PbCdS₂ in R3̄m
functional: GGA-PBEsol
volume: 22.6 A^3/atom

Ag₂CuAl in P3m1, +0.8% [112̄0] uniaxial strain
functional: PBE+D3
remark: doubtful
avg. Fermi velocity v_F: 9.354 10⁵ m/s

ZrNbO₄ in P4/mmm
functional: GGA-PBEsol
lattice parameter along the a axis: 3.552 Å
lattice parameter c: 4.971 Å
mass per unit volume: 6.570 g cm⁻³
mean nearest-neighbour distance: 2.157 Å

LaAgO₂ in P6̄m2, ε_biax = -4.5% in the (0001) plane, all other strains zero
functional: PET-OMat-S (machine-learned potential)
strain energy E_s: 46.68 meV/atom
average in-plane stress (tensile positive): -10.37 GPa

SnSi7 in P3m1, +2% biaxial strain in the (0001) plane, other dimensions held
functional: r2SCAN meta-GGA
strain energy E_s: 11.15 meV/atom
average in-plane stress (tensile positive): 3.986 GPa

Si5C3 in R3m, at 2 GPa
functional: SevenNet-0 (machine-learned potential)
volume: 12.5 A^3/atom

Pb₂BiTaO₆ in Amm2
functional: HSE06@PBE
calculated E_g: 2.37 eV

ordered Si₀.₅Ge₀.₅O₂ in Cmmm, with the lattice vectors of TiGeO₄
functional: GW (G0W0 from PBE)
calculated min. direct gap: 2.651 eV

ordered W₀.₅Mo₀.₅N in P3m1, (101̄0) plane strained biaxially by +1%
functional: r2SCAN meta-GGA
calculated E_g: 0.00 eV

GaB₂N₂P in P3m1, with the lattice vectors of AlB₂N₂P
functional: r2SCAN meta-GGA
directionally averaged hole effective mass (harmonic mean): 0.356 m_e

ordered PbSe₀.₈₇₅Te₀.₁₂₅ in C2/m, (100) plane strained biaxially by -2%
functional: GGA-PBEsol
strain energy E_s: 4.987 meV/atom
average in-plane stress (tensile positive): -1.395 GPa

BiMn₂VO₇ in Cm
functional: MACE-MPA-0 (machine-learned potential)
remark: without LO-TO splitting
highest optical phonon frequency at Γ: 750 1/cm